Calculated properties

Calculations on atomic O on N-precovered Mo(110) (7.1 N/nm²) (1.12 nm² of surface per periodic cell) with optB88-vdW//rev-vdW-DF2 (remark: the same calculation in rev-vdW-DF2 missed its lab check on clean surfaces; the layer rearranges into a higher form than its reference, and a lower one may exist) yield an energy of formation from H₂O(g) and H₂(g) of -1.40 eV and a ΔΔE_ads vs. clean surface (positive = weaker binding) of 0.51 eV.
With HSE, we obtain for substitutional N on the O site in amorphous In-Zn-O (In:Zn = 2:1) (O site originally coordinated by three In at 2.09, 2.09 and 2.12 Å, Fermi level at the CBM, relative to ½N₂ and ½O₂) (remark: a learned potential made the glass; not checked against measurements, and a related check on crystals missed; one site in one model) an energy of formation for charge state +1 of 4.36 eV.
Calculations on SiH₂* on Si-terminated t-MoSi₂(112) with r²SCAN+rVV10//rev-vdW-DF2 (remark: the same calculation in rev-vdW-DF2 missed its lab check) yield an energy of formation from SiH₄(g) and H₂(g) of -0.69 eV.
Calculations on CH₃NHCH₂CH₂_ads on nickel (111) with optB88-vdW//rev-vdW-DF2 (remark: the same calculation in rev-vdW-DF2 missed its lab check) yield a formation energy (gas-phase references: CH₄, NH₃, H₂) of 1.76 eV.
With rev-vdW-DF2, we obtain for CH3C(CH)NCHCHNC(CH3)CH3 adsorbed on Al/Ni-terminated NiAl(110) (remark: this method missed its lab check) a formation energy (gas-phase references: CH₄, NH₃, H₂) of 8.10 eV.
With HSE06 (relaxed in HSE06), we obtain for the N_O defect in amorphous InGaZnO₄ (O site, bond lengths before defect formation: 1.89 Å to Ga, 2.02 Å to Zn, 2.18 Å to In, εF at CBM, vs. ½N₂ and ½O₂) (remark: a learned potential made the glass; not checked against measurements, and a related check on crystals missed; one site in one model) an energy of formation for charge state +1 of 5.87 eV, an energy of formation for charge state 0 of 4.52 eV and an energy of formation for charge state -1 of 3.58 eV.
Calculations on SiCl₂I adsorbed on C54-TiSi₂(111) with Si termination with r²SCAN+rVV10//rev-vdW-DF2 (remark: the same calculation in rev-vdW-DF2 missed its lab check) yield a formation energy w.r.t. HCl(g) + SiH₄(g) + HI(g) + H₂(g) of -3.31 eV.
With RPBE//rev-vdW-DF2, we obtain for adsorbed CH₂OH on Sc–Si-terminated ScSi(010) (lattice constants ordered c < a < b) (remark: the same calculation in rev-vdW-DF2 missed its lab check) a formation energy (gas-phase references: CH₄, H₂O, H₂) of 1.20 eV.
Calculations on CH₃CH₂C_ads on ruthenium (101̄5) with RPBE//rev-vdW-DF2 (remark: the same calculation in rev-vdW-DF2 missed its lab check) yield an energy of formation from CH₄(g) and H₂(g) of 2.62 eV.
With rev-vdW-DF2, we obtain for AlCl₃F adsorbed on the (110) facet of Al₃Ti with Al as the terminating layer (remark: this method missed its lab check; some starts fell apart, so it may be short-lived) a ΔE_form (ref. Al(s), HCl(g), HF(g), H₂(g)) of -6.55 eV.
Calculations on Ta(CH₃)I₄ adsorbed on the (110) facet of Al₃Ta with Al as the terminating layer with optB88-vdW//rev-vdW-DF2 (remark: the same calculation in rev-vdW-DF2 missed its lab check) yield a ΔE_form (ref. Ta(s), CH₄(g), HI(g), H₂(g)) of -4.57 eV.
Calculations on CH₃C(CH)OH_ads on rhodium (211) with rev-vdW-DF2 (remark: this method missed its lab check) yield a formation energy (gas-phase references: CH₄, H₂O, H₂) of 2.07 eV.
With HSE, we obtain for an interstitial O2 molecule in amorphous In-Ga oxide (In:Ga = 1:2) (at a site beside a void where it rests at charge 0 as a triplet O2 molecule, with O bonded to no metal, and O bonded to no metal, Fermi level at the conduction band minimum, against O2 gas) (remark: a learned potential made the glass; not checked against measurements, and a related check on crystals missed; without dispersion; one site in one model) an energy of formation for charge state 0 of 1.70 eV, an energy of formation for charge state -1 of 0.58 eV and an energy of formation for charge state -2 of -0.20 eV.
Calculations on Cl on O's site in amorphous In-Ga oxide (In:Ga = 3:1) (at an O site originally bonded to Ga at 1.97 Å, In at 2.12 Å, In at 2.19 Å, In at 2.32 Å, Fermi level at the conduction band minimum, against ½Cl2 and ½O2) with HSE (remark: a learned potential made the glass; not checked against measurements; one site in one model; includes a lasting rearrangement of the glass) yield an energy of formation for charge state -1 of 3.47 eV.
With optB88-vdW//rev-vdW-DF2, we obtain for Ir(cyclo-CCHCHCHCH)(CH₂CHCHCH₂) adsorbed on the Ir(111) surface (remark: the same calculation in rev-vdW-DF2 missed its lab check) a formation energy, ΔE_form, using solid Ir, CH₄ gas and H₂ gas as references of 7.91 eV.
Calculations on substitutional Cl on the O site in amorphous In-Zn-O (In:Zn = 1:2) (averaged over sites, Fermi level at EC, chemical potentials from ½Cl₂ and ½O₂) with HSE (remark: a learned potential made the glass; not checked against measurements; some of its traps are shallow in r2SCAN, and may ionise in a larger cell) yield an energy of formation for charge state -1 of 2.87 eV.
Calculations on substitutional N on the O site in amorphous In-Ga-O (In:Ga = 1:1) (at an O site originally bonded to Ga at 1.82 Å, In at 2.03 Å, Ga at 2.11 Å, Fermi level at the conduction band minimum, against ½N2 and ½O2) with HSE06 (relaxed in HSE06) (remark: a learned potential made the glass; not checked against measurements, and a related check on crystals missed; one site in one model; includes a lasting rearrangement of the glass) yield an energy of formation for charge state 0 of 4.61 eV and an energy of formation for charge state -1 of 3.59 eV.
Calculations on SiHF₂* on Si-terminated PtSi(011) (setting with b < a < c) with r²SCAN+rVV10//rev-vdW-DF2 (remark: the same calculation in rev-vdW-DF2 missed its lab check) yield a formation energy (gas-phase references: HF, SiH₄, H₂) of -3.58 eV.
With HSE, we obtain for interstitial chlorine in amorphous In₂O₃ (position occupied in the -1 charge state by chloride, with In–Cl bond distances of 2.46 and 2.83 Å, εF at the CBM, Cl chemical potential taken from ½Cl₂) (remark: a learned potential made the glass; not checked against measurements; one site in one model; includes a lasting rearrangement of the glass) an energy of formation for charge state -1 of -1.04 eV.
Calculations on substitutional Cl on the O site in amorphous In-Ga-O (In:Ga = 2:1) (replacing O that was bonded to In at 2.16, 2.17, 2.25 and 2.30 Å, Fermi energy at the conduction band edge, with respect to ½Cl₂ and ½O₂) with DD-PBE0 (remark: a learned potential made the glass; not checked against measurements; one site in one model; may include the glass's own relaxation) yield an energy of formation for charge state +1 of 2.22 eV and an energy of formation for charge state -1 of 4.01 eV.
With r²SCAN, we obtain for substitutional N on the O site in amorphous In-Zn-O (In:Zn = 1:1) (parent site O, CN = 4: Zn 1.93 Å, In 2.11 Å, In 2.13 Å, In 2.62 Å, Fermi level: CBM, references: ½N₂, ½O₂) (remark: a learned potential made the glass; not checked against measurements, and a related check on crystals missed; a single hole may be bound too weakly; one site in one model) an energy of formation for charge state 0 of 4.58 eV.
Calculations on Cl on O's site in amorphous In-Zn oxide (In:Zn = 1:5) (at an O site originally bonded to Zn at 1.94 Å, Zn at 1.94 Å, Zn at 2.03 Å, Zn at 2.14 Å, Fermi level at the conduction band minimum, against ½Cl2 and ½O2) with DD-PBE0 (remark: a learned potential made the glass; not checked against measurements; one site in one model; includes a lasting rearrangement of the glass) yield an energy of formation for charge state -1 of 3.00 eV.
With optB88-vdW//rev-vdW-DF2, we obtain for SiHBr on Si-terminated TiSi(210) (b < c < a setting) (remark: the same calculation in rev-vdW-DF2 missed its lab check) a formation energy (gas-phase references: SiH₄, HBr, H₂) of -1.69 eV.
With r²SCAN+rVV10//rev-vdW-DF2, we obtain for SiN(C(CH₃)(NCH₃))(CH₃)(ads) on Ni₂Si(100) with Ni surface termination (δ phase, axis convention b < a < c) (remark: the same calculation in rev-vdW-DF2 missed its lab check; the surface itself rearranges) a formation energy w.r.t. CH₄(g) + NH₃(g) + SiH₄(g) + H₂(g) of 2.56 eV.
With RPBE//rev-vdW-DF2, we obtain for atomic B adsorbed on Al-terminated γ-TiAl(110) (remark: the same calculation in rev-vdW-DF2 missed its lab check) an energy of formation from BH₃(g) and H₂(g) of -0.15 eV.
With r²SCAN+rVV10//rev-vdW-DF2, we obtain for CH3C(CH3)N adsorbed on Ni/Si-terminated NiSi(010) (axes b < a < c) (remark: the same calculation in rev-vdW-DF2 missed its lab check) a formation energy (gas-phase references: CH₄, NH₃, H₂) of 1.79 eV.
Calculations on F on O's site in amorphous In-Ga-Zn oxide (In:Ga:Zn = 4:1:1) (mean over sites, Fermi level at the conduction band minimum, against ½F2 and ½O2) with HISS (remark: a learned potential made the glass; not checked against measurements; the sites that gave a value needn't be typical; some sites trap no further electrons; some of its traps are shallow in r2SCAN, and may ionise in a larger cell) yield an energy of formation for charge state -1 of 1.02 eV.
With RPBE//rev-vdW-DF2, we obtain for Ta(HI)NI3 adsorbed on N-terminated ε-TaN(10-11) (remark: the same calculation in rev-vdW-DF2 missed its lab check; some starts fell apart, so it may be short-lived) a ΔE_form (ref. Ta(s), HI(g), NH₃(g), H₂(g)) of -4.58 eV.
With RPBE on r²SCAN geometries, we obtain for nickel vacancy defect in the amorphous phase of Ni₅₀Zr₅₀ (averaged over the different sites) (remark: not checked against measurements; a learned potential made the glass; only 2 sites gave a value; sites were chosen for an easy hop of the host's atom) a ΔEf relative to bulk nickel of 1.46 eV.
Calculations on CCN adsorbed on the Al/Co-terminated CoAl(110) surface with optB88-vdW//rev-vdW-DF2 (remark: the same calculation in rev-vdW-DF2 missed its lab check) yield a formation energy (gas-phase references: CH₄, NH₃, H₂) of 3.77 eV.
With HSE, we obtain for a Ga vacancy near the interface of Al2O3 on GaN(0001) (0.8 Å into the GaN from interface 1, the Ga face, (0001), of GaN against Al2O3, at a site bonded to 3 N + 1 O, Fermi level at the VBM of GaN, against α-Ga) (remark: one site in one model; a hybrid's energy for a metal is a doubtful reference; not checked against measurements) a formation energy for a defect charge of -1 of 8.52 eV.
Calculations on vacant O site near the junction of GeO₂ with the (001) surface of Ge (a-GeO₂, 3.5 Å from interface 2, 2-Ge-bonded site, EF at Ge VBM, chemical potential from the O₂ molecule) with r²SCAN (remark: one site in one model; not checked against measurements) yield a formation energy for a defect charge of +2 of 5.54 eV, a formation energy for a defect charge of +1 of 4.88 eV, a formation energy for a defect charge of 0 of 3.82 eV, a formation energy for a defect charge of -1 of 4.42 eV and a formation energy for a defect charge of -2 of 5.27 eV.